Simulation summary

Compound  Space group  Theory  Incompressibility [GPa]
Au$_2$Ag$_2$Al  I4/mmm, #139  PET-MAD-S 1.6 (machine-learned potential)  105